Calculated properties

Compound  Space group  Functional  Result
Rb4Hf4Ge3O16  P1  r2SCANh, of the electrons alone, at long wavelengths  real part of the refractive index 1.569; birefringence δ 0.009
Zn₂AsI  Pna2₁  r2SCAN+rVV10  net magnetic moment μ 0.00 μ_B/atom
CuInP₄  F222  DFT (r2SCAN)  volume per atom 19.5 Å^3/atom
Fe₂Zn  Cmcm  DFT (r2SCAN)  net magnetic moment μ 1.73 μ_B/atom
rutile TaO2  P42/mnm  G₀W₀@r2SCAN  Fermi-level band narrowing in r2SCAN-based single-shot GW 0.00 %; occupied bandwidth from G₀W₀ on top of r²SCAN 1.98 eV; quasiparticle renormalization factor Z at E_F from G₀W₀ on top of r²SCAN 0.65
Cs2LiCu5Se6  P-4m2  DFT (r2SCAN)  ΔR between polarizations at 555 nm 6 points
ordered Ge₀.₉Si₀.₁  I4̄  r2SCANh  volume per atom 22.3 Å^3/atom
CuBe4O5  P-4m2  r2SCAN+U  wavenumber of the softest optical phonon 71 cm^-1